Computed values

PBE0-D3(BJ) gives the gas-phase reaction Hf(tBu)4 → Hf(tBu)3 + tBu (remark: not checked against measurements; the functionals disagree widely) a DH_298 (bond dissociation enthalpy) of 277.2 kJ mol⁻¹ and a reaction entropy change at 298 K, 1 bar of 245 J/(mol K).

PBEsol ΔSCF on r2SCAN+rVV10 geometries predicts that a Si atom (in SiH; bonded to H, and to O and 3 Ir of the surface; one of 2 alike) of reacted Si2H6 (split into HOSi (with O from the slab, on Ir), 4 × H (on Ir) and SiH (on Ir and O)) on Ir(111) surface with a 1/4 ML (2×2) oxygen overlayer in fcc hollow sites (θ = 0.98 nm⁻²) (remark: its lab check passed, but had no case like this; other products may be lower) has a BE(Si 2p3/2) relative to the Fermi edge with single-line experimental calibration of 100.60 eV.

ωB97M-V with measured sublimation enthalpies predicts that the reaction MoCp(CO)2(NO)(g) + 3 HCOOH(g) → Mo(s) + HCN(g) + 9 CO(g) + 5 H2(g) (remark: this method missed its lab check) has a ΔH_rxn(298 K) of 4.69 eV.

r2SCAN-D4//ωB97X-D3(BJ) gives gaseous Sn(OMe)⁻ (triplet, anion of: methoxotin) (remark: the singlet is spin-contaminated, so the true gap is probably about twice this) a singlet–triplet electronic energy gap (ES − ET) of 0.18 eV.

r2SCAN+rVV10//rev-vdW-DF2 predicts that Ru(acac)(CO)2 on Ru(10-11) (acac: acetylacetonate) (remark: the same calculation in rev-vdW-DF2 missed its lab check) has a formation energy relative to Ru(s), CH4(g), H2O(g) and H2(g) of 6.22 eV.

transition-state theory on optB88-vdW//r2SCAN+rVV10 predicts that the reaction C3H7Cl2Si* + H* → C3H8 + Cl2Si* at a full inhibitor layer of trichloro(propyl)silane (bound by Si(nPr)Cl3 + H* → SiC3H7Cl2* + HCl; 2.6 per nm²) on amorphous Si3N4 with 4.3 NH2 and 4.3 NH per 100 Å² of surface (simulation cell cross-section 1.16 nm²) (remark: r2SCAN+rVV10 missed its lab check on layers' densities and losses; its edge-sharing tetrahedra may be unusually reactive; one patch of a glass that a learned potential made; the slab has a lower form; with estimated vibrations) has a log10 of the forward reaction rate constant in s⁻¹, T = 250 °C of -17.8.

B2GP-PLYP-D3(BJ)//ωB97X-D3(BJ) predicts that the gas-phase DEA reaction ReO(OH) + e⁻ → Re(OH) + O⁻ (remark: not checked against measurements) has a thermochemical onset at 0 K of 5.50 eV.

PBEsol predicts that Au_2/ZrN(100) (clean surface) (lowest-energy geometry found, no chemical reaction with the support) (remark: the same calculation in r2SCAN+rVV10 missed its lab check) has a binding energy per atom relative to isolated adatoms (positive = bound) of 0.04 eV, an E_detach (one atom to an isolated adatom) of 0.07 eV, an energy per atom relative to the bulk metal of 0.47 eV and a binding energy per atom relative to free atoms (positive = bound) of 3.27 eV.

r2SCAN + T-matrix and Boltzmann transport gives Hf replacing Al in alpha-alumina (R-3c, rhombohedral) (neutral defect, S = 1/2, concentration 1 × 10²⁰ cm⁻³, directionally averaged) (remark: this method missed its lab check; leaves out scattering by the defect's spin or reorientation; may not be converged in the phonon mesh) a lattice thermal conductivity at 300 K with a boundary scattering length of 20 nm of 11.1 W/m·K, a lattice thermal conductivity at 300 K with a boundary scattering length of 100 nm of 16.6 W/m·K and a lattice thermal conductivity at 300 K with a boundary scattering length of 1000 nm of 22.6 W/m·K.

optB88-vdW//r2SCAN+rVV10 gives MoCl5 adsorbed on a full inhibitor layer of CF3COOH (bound by CF3COOH → C2O2F3* + ½ H2; 5.6 per nm²) on clean TiN(100) (simulation cell cross-section 1.78 nm²) (remark: not checked against measurements) an energy of molecular adsorption, with negative values meaning bound of -0.47 eV.

r2SCAN+rVV10 gives monoclinic (P21/c) ZrO2 with Ti on 3.12% of the cation sites (stress-free, one quasi-random Zr31TiO64 cell) (remark: not checked against measurements) a ΔE relative to the polar Pca2_1 phase of -35.5 meV per formula unit.

PBEsol predicts that planar-constrained hexagonal h-Al0.75Sc0.25N with 8.33% of the cations replaced by Gd (zero external stress, random alloy modelled by one Al32Sc12Gd4N48 SQS) (remark: not checked against measurements) has a unit-cell parameter a of 3.463 angstrom and a c of 4.347 angstrom.